Al3Pd2 (P-3m1, no. 164), freestanding (0001) thin film (t = 2.06 nm), conduction along [11-20] at 300 K, partitioned by atomic-sphere projection weights, slab of 20 atomic layers cleaved to leave Al 1.02 Å above the underlying Pd plane on each face by r²SCAN -> ballistic conductance projected onto layer 1 from the top (Al), normalised to the total 1.8 %, ballistic conductance projected onto layer 2 from the top (Pd), normalised to the total 9.1 %, ballistic conductance projected onto layer 3 from the top (Al), normalised to the total 1.9 %, ballistic conductance projected onto layer 4 from the top (Pd), normalised to the total 9.5 %, ballistic conductance projected onto layer 5 from the top (Al), normalised to the total 1.7 %, ballistic conductance projected onto layer 6 from the top (Al), normalised to the total 1.9 %
AlPt (P213, no. 198), freestanding (100) thin film (t = 0.73 nm), 6 atomic planes, Al/Pt termination top and bottom (cut 0.92 Å above the next Al/Pt plane), top face with an ordered O layer of 4.2 nm⁻², 300 K, I ∥ the less conductive in-plane <100> axis, sphere-projected by r²SCAN -> layer-resolved ballistic conductance fraction (layer 6 from the top, mixed Al–Pt plane) 17.0 %
NbAs (I41md, no. 109), freestanding (112) thin film (t = 0.68 nm), asymmetric slab of 6 atomic layers, ordered F adlayer of 3.2 atoms/nm² on the Nb-terminated top surface, T = 300 K, transport along [1-10], projected onto atomic spheres by r²SCAN (remark: magnetic here, unlike the bulk, perhaps spuriously; functionals differ widely on its moments; very sensitive to the Fermi level) -> proportion of the total ballistic conductance G_bal in the fluorine adlayer 1.0 %, ballistic conductance projected onto layer 1 from the top (Nb), normalised to the total 44.0 %, ballistic conductance projected onto layer 2 from the top (As), normalised to the total 6.2 %, ballistic conductance projected onto layer 3 from the top (Nb), normalised to the total 20.9 %, ballistic conductance projected onto layer 4 from the top (As), normalised to the total 2.0 %, ballistic conductance projected onto layer 5 from the top (Nb), normalised to the total 24.3 %
CoSi (P213, no. 198), freestanding (100) thin film (t = 1.1 nm), 20 atomic layers, Co/Si termination on both surfaces, each cut 0.87 Å above the next Co/Si layer, ordered N adlayer on the top surface at 5.2 atoms/nm², T = 300 K, transport along the higher-conductance in-plane <100> direction, projected onto atomic spheres by r²SCAN (remark: magnetic here, unlike the bulk, perhaps spuriously; functionals differ widely on its moments; the adsorbed layer is unstable against desorbing as molecules) -> proportion of the total ballistic conductance G_bal in the nitrogen adlayer 3.3 %, ballistic conductance projected onto layer 1 from the top (Co), normalised to the total 7.0 %, ballistic conductance projected onto layer 2 from the top (Si), normalised to the total 0.8 %, ballistic conductance projected onto layer 3 from the top (Si), normalised to the total 0.6 %, ballistic conductance projected onto layer 4 from the top (Co), normalised to the total 11.0 %, ballistic conductance projected onto layer 5 from the top (Co), normalised to the total 5.8 %
TiSi2 (Cmcm, no. 63), freestanding (001) thin film (t = 0.71 nm), 4-layer slab at 300 K, current in the [100] direction, from site projections within atomic spheres by r²SCAN -> layer-resolved ballistic conductance fraction (layer 1 from the top, mixed Ti–Si plane) 27.7 %, layer-resolved ballistic conductance fraction (layer 2 from the top, mixed Ti–Si plane) 22.3 %
HfSi2 (Cmcm, no. 63), freestanding (010) thin film (t = 3.16 nm), conduction along [001] at 300 K, partitioned by atomic-sphere projection weights, slab of 21 atomic layers cleaved to leave Si 2.10 Å above the underlying Hf plane on each face by r²SCAN -> ballistic conductance projected onto layer 7 from the top (Hf), normalised to the total 6.1 %, ballistic conductance projected onto layer 8 from the top (Si), normalised to the total 1.3 %, ballistic conductance projected onto layer 9 from the top (Si), normalised to the total 1.3 %, ballistic conductance projected onto layer 10 from the top (Hf), normalised to the total 6.3 %, ballistic conductance projected onto layer 11 from the top (Si), normalised to the total 3.1 %
Ta2Si (I4/mcm, no. 140), unsupported Ø 0.98 nm nanowire with [001] axial orientation, made, periodic Ta16Si8 cell of 24 atoms, current parallel to the wire at 300 K, weighted by atomic-sphere projections by r²SCAN (remark: partly reconstructed from the ideal cut; magnetic here, unlike the bulk, perhaps spuriously; functionals differ widely on its moments) -> ballistic conductance fraction at undercoordinated sites 80.0 %
Pt2Al3 (P-3m1), free-standing 0.52 nm thick (0001) film, 5 atomic layers, both faces Al-terminated and cut 0.97 Å above the next Pt layer, 300 K, current along [11-20], by projection on atomic spheres by r²SCAN -> ballistic conductance projected onto layer 1 from the top (Al), normalised to the total 7.6 %, ballistic conductance projected onto layer 2 from the top (Pt), normalised to the total 39.1 %, ballistic conductance projected onto layer 3 from the top (Al), normalised to the total 6.7 %
OsAl (Pm-3m), free-standing 3.03 nm thick (111) film, 35 atomic layers, both faces Al-terminated, 300 K, current along [10-1], by projection on atomic spheres by r²SCAN -> ballistic conductance projected onto layer 1 from the top (Al), normalised to the total 0.7 %, ballistic conductance projected onto layer 2 from the top (Os), normalised to the total 6.5 %, ballistic conductance projected onto layer 3 from the top (Al), normalised to the total 0.2 %, ballistic conductance projected onto layer 4 from the top (Os), normalised to the total 5.4 %, ballistic conductance projected onto layer 5 from the top (Al), normalised to the total 0.1 %, ballistic conductance projected onto layer 6 from the top (Os), normalised to the total 5.5 %